Calculated properties

* P-Cu$_{2}$MoS$_{4}$, small electron polaron: r²SCAN+rVV10 (remark: no self-trapped carrier was found) self-trapping energy E$_{ST}$ 0.00 eV
* Wadsley–Roth Nb$_{9}$O$_{21}$(PO$_{4}$) (I$\bar{4}$, tetragonal), small electron polaron: r2SCAN meta-GGA (remark: By its imaginary polar vibration the perfect crystal would distort at 0 K, and these numbers are for the undistorted form) self-trapping energy E$_{ST}$ 0.06 eV, level depth from the CBM (E$_{CBM}$ − E) 0.80 eV, distortion energy E$_{dist}$ 0.74 eV
* PbFCl-type SrClF, small hole polaron: r2SCAN meta-GGA self-trapping energy E$_{ST}$ 1.19 eV, E$_{t}$ − E$_{v}$ 2.98 eV, distortion energy E$_{dist}$ 1.79 eV, migration barrier 0.33 eV
* monoclinic Ho$_{2}$Si$_{4}$CN$_{6}$ (P2$_{1}$/c, monoclinic), small hole polaron: r2SCAN meta-GGA self-trapping energy E$_{ST}$ 0.14 eV, E$_{t}$ − E$_{v}$ 0.64 eV, distortion energy E$_{dist}$ 0.50 eV
* C8H8O2 (P21/c), self-trapped hole: r²SCAN+rVV10 self-trapping energy E$_{ST}$ 0.26 eV, E$_{t}$ − E$_{v}$ 1.16 eV, distortion energy E$_{dist}$ 0.90 eV, migration barrier 0.23 eV
* trigonal Nb$_{3}$TeI$_{7}$ (P3m1, trigonal), small hole polaron: r²SCAN+rVV10 self-trapping energy E$_{ST}$ 0.03 eV, E$_{t}$ − E$_{v}$ 0.17 eV, distortion energy E$_{dist}$ 0.14 eV, migration barrier 0.03 eV
* rhombohedral BiScO$_{3}$ (R3c, rhombohedral), small electron polaron: r2SCAN meta-GGA self-trapping energy E$_{ST}$ 0.46 eV, level depth from the CBM (E$_{CBM}$ − E) 2.19 eV, distortion energy E$_{dist}$ 1.73 eV, migration barrier 0.46 eV
* orthorhombic AuAlSe$_{2}$ (Ibam, orthorhombic), small electron polaron: r²SCAN+rVV10 (remark: no self-trapped carrier was found) self-trapping energy E$_{ST}$ 0.00 eV
* Y4GeO8 (Pnma), self-trapped electron: r2SCAN meta-GGA self-trapping energy E$_{ST}$ 0.99 eV, level depth from the CBM (E$_{CBM}$ − E) 3.03 eV, distortion energy E$_{dist}$ 2.04 eV
* rhombohedral Al$_{3}$O$_{3}$N (R$\bar{3}$m, rhombohedral), small electron polaron: r2SCAN meta-GGA (remark: no self-trapped carrier was found) self-trapping energy E$_{ST}$ 0.00 eV
* triclinic Sc$_{11}$Nb$_{3}$O$_{24}$ (P1, triclinic), small hole polaron: r2SCAN meta-GGA self-trapping energy E$_{ST}$ 0.62 eV, E$_{t}$ − E$_{v}$ 1.82 eV, distortion energy E$_{dist}$ 1.20 eV
* monoclinic Mg$_{5}$CdS$_{6}$ (C2/m, monoclinic), small electron polaron: r2SCAN meta-GGA (remark: no self-trapped carrier was found) self-trapping energy E$_{ST}$ 0.00 eV
* orthorhombic SrCa$_{3}$Ge$_{2}$ (Pmc2$_{1}$, orthorhombic), small electron polaron: r2SCAN meta-GGA (remark: no self-trapped carrier was found) self-trapping energy E$_{ST}$ 0.00 eV
* orthorhombic FeSe$_{2}$, small electron polaron: r2SCAN meta-GGA (remark: no self-trapped carrier was found) self-trapping energy E$_{ST}$ 0.00 eV
* monoclinic Sr$_{2}$Pt(OH)$_{8}$ (P2$_{1}$/c, monoclinic), small electron polaron: r2SCAN meta-GGA self-trapping energy E$_{ST}$ 1.43 eV, level depth from the CBM (E$_{CBM}$ − E) 2.97 eV, distortion energy E$_{dist}$ 1.54 eV
* Sr2MgWO6 (I4/m), self-trapped hole: r2SCAN meta-GGA self-trapping energy E$_{ST}$ 0.57 eV, E$_{t}$ − E$_{v}$ 1.85 eV, distortion energy E$_{dist}$ 1.28 eV, migration barrier 0.27 eV
* MgZn7Se8 (F-43m), self-trapped electron: r2SCAN meta-GGA (remark: no self-trapped carrier was found) self-trapping energy E$_{ST}$ 0.00 eV
* trigonal LaPdSbO$_{6}$ (P312, trigonal), small electron polaron: r2SCAN meta-GGA self-trapping energy E$_{ST}$ 0.79 eV, level depth from the CBM (E$_{CBM}$ − E) 1.81 eV, distortion energy E$_{dist}$ 1.02 eV, migration barrier 0.36 eV
* triclinic SrSbS$_{2}$F (P$\bar{1}$, triclinic), small electron polaron: r²SCAN+rVV10 (remark: no self-trapped carrier was found) self-trapping energy E$_{ST}$ 0.00 eV
* monoclinic ZrSnF$_{6}$ (P2/c, monoclinic), small electron polaron: r²SCAN+rVV10 self-trapping energy E$_{ST}$ 1.06 eV, level depth from the CBM (E$_{CBM}$ − E) 2.43 eV, distortion energy E$_{dist}$ 1.37 eV, migration barrier 0.39 eV
* monoclinic Cu$_{2}$CdGeTe$_{2}$S$_{2}$ (C2, monoclinic), small hole polaron: r2SCAN meta-GGA (remark: no self-trapped carrier was found) self-trapping energy E$_{ST}$ 0.00 eV
* trigonal SrMg$_{2}$S$_{3}$ (P$\bar{3}$m1, trigonal), small hole polaron: r2SCAN meta-GGA self-trapping energy E$_{ST}$ 0.09 eV, E$_{t}$ − E$_{v}$ 0.98 eV, distortion energy E$_{dist}$ 0.89 eV, migration barrier 0.09 eV
* rhombohedral Li$_{2}$TaNbO$_{6}$ (R3, rhombohedral), small hole polaron: r2SCAN meta-GGA self-trapping energy E$_{ST}$ 0.75 eV, E$_{t}$ − E$_{v}$ 2.12 eV, distortion energy E$_{dist}$ 1.37 eV, migration barrier 0.23 eV
* BaY2Si2O7F2 (P-1), self-trapped hole: r2SCAN meta-GGA self-trapping energy E$_{ST}$ 0.94 eV, E$_{t}$ − E$_{v}$ 2.25 eV, distortion energy E$_{dist}$ 1.31 eV, migration barrier 0.35 eV
* Mg8B5N10I (Imma), self-trapped electron: r2SCAN meta-GGA (remark: no self-trapped carrier was found) self-trapping energy E$_{ST}$ 0.00 eV
* Ba2AgSb (Fm-3m), self-trapped hole: r²SCAN+rVV10 (remark: no self-trapped carrier was found) self-trapping energy E$_{ST}$ 0.00 eV
* monoclinic Tl$_{2}$HfSe$_{3}$ (P2$_{1}$/m, monoclinic), small electron polaron: r²SCAN+rVV10 (remark: no self-trapped carrier was found) self-trapping energy E$_{ST}$ 0.00 eV
* olivine-type Mg$_{2}$GeS$_{4}$, small hole polaron: r2SCAN meta-GGA self-trapping energy E$_{ST}$ 0.07 eV, E$_{t}$ − E$_{v}$ 0.68 eV, distortion energy E$_{dist}$ 0.61 eV
* C28H16Cu2FeN12 (P-1), self-trapped hole: r²SCAN+rVV10 self-trapping energy E$_{ST}$ 0.03 eV
* BaCuSeF (P4/nmm), self-trapped electron: r2SCAN meta-GGA (remark: no self-trapped carrier was found) self-trapping energy E$_{ST}$ 0.00 eV
* tetragonal NaS$_{2}$ (I$\bar{4}$2d, tetragonal), small hole polaron: r2SCAN meta-GGA self-trapping energy E$_{ST}$ 0.40 eV, E$_{t}$ − E$_{v}$ 1.07 eV, distortion energy E$_{dist}$ 0.67 eV, migration barrier 0.16 eV
* monoclinic Cd$_{3}$Se$_{2}$S (Cc, monoclinic), small electron polaron: r²SCAN+rVV10 (remark: no self-trapped carrier was found) self-trapping energy E$_{ST}$ 0.00 eV